First-principles data

Within HLE17, the (11-20) surface of KBiS2 (P-3m1) (8.1 Å film) is found to have an electron affinity of 3.21 eV.

A neutral Hg-on-Ba antisite in RbBaHgBi (F-43m) (32-atom cell) was studied in revM06, where its calculated gap between filled and empty levels equals 1.710 eV.